DFT results

| formula | space group | theory | mixing energy relative to H<sub>2</sub>CdO<sub>2</sub> and H<sub>2</sub>MgO<sub>2</sub> in the Cm structure [meV per atom] |
|---|---|---|---|
| H4MgCdO4 | P1 | optB86b-vdW | 8.262 |